Calculated properties

formula  symmetry  system  method  remark  enthalpy of formation [eV atom⁻¹]  observed
LaLuY2O6  Pm, monoclinic  -  SevenNet-l3i5 (machine-learned potential)  -  -3.49  -
TiNbGe2Si2  C2, monoclinic  -  GGA-PBE  -  -0.42  -
BiSb3Se3Te3  Pm, monoclinic  -  PBE+D3(BJ)  -  -0.24  -
Ga4TeSeS2  -  2D form  GGA-PBEsol  -  -0.52  -
β-quartz GeO2  -  -  GGA-PBE  doubtful: it includes the strain energy of another functional's geometry  -1.48  GeO2 (phase not stated): formation enthalpy = -580 kJ/mol (298 K)
W2ZrMoTe8  Pm, monoclinic  -  LDA  doubtful: it includes the strain energy of another functional's geometry  -0.27  -
SnGeSi14  Cm  -  LDA  doubtful: it includes the strain energy of another functional's geometry  0.05  -
BaAgAs  P63/mmc, hexagonal  -  WC  -  -0.87  -
La4CuNiO8  Cmmm, orthorhombic  -  GGA-PBEsol  -  -2.69  -
YNaOS  P3m1, trigonal  -  SevenNet-0+D3(BJ) (machine-learned potential)  -  -1.96  -
Ta2NbC3  C2/m, monoclinic  -  r²SCAN  -  -0.73  -
YSc4GaN6  P2/m  -  MACE-MPA-0 (machine-learned potential)  -  -1.54  -
V3Ga  Cmmm, orthorhombic  -  MACE-MPA-0 (machine-learned potential)  -  -0.08  -
Ba3SrZr2Sn2O12  I4mm, tetragonal  -  WC  doubtful: it includes the strain energy of another functional's geometry  -3.00  -
CdZnO2  Cmmm, orthorhombic  -  BLYP+D3  -  -1.51  -
Be2ZnCd3Te6  P1, triclinic  -  GGA-PBE  doubtful: it includes the strain energy of another functional's geometry  -0.39  -
PdTa2S4TeSe  Cm, monoclinic  -  PET-MAD-S 1.6 (machine-learned potential)  doubtful: it includes the strain energy of another functional's geometry  -0.85  -
MnFeTe2  P-4m2, tetragonal  2D form, 1 layer  MACE-MPA-0 (machine-learned potential)  doubtful: it includes the strain energy of another functional's geometry  -0.08  -
NbWSe4  Cm  -  vdW-DF-cx  doubtful: it includes the strain energy of another functional's geometry  -0.72  -
SnGeCSi5  Amm2  -  GGA-PBEsol  -  0.36  -
Pb4Si5Ge3  P3m1  -  rSCAN  doubtful: it includes the strain energy of another functional's geometry  0.32  -
Sn3SiO8  R-3, rhombohedral  -  MACE-MPA-0 (machine-learned potential)  -  -1.88  -
Sb3AsO6  P21, monoclinic  -  PBE+D3(BJ)  -  -1.26  -
clinopyroxene MgGeO3  C2/c, monoclinic  -  PW91  doubtful: it includes the strain energy of another functional's geometry  -2.09  MgGeO3 (phase not stated): formation enthalpy = -1208.3 kJ/mol, or -2.5046 eV/atom (298 K)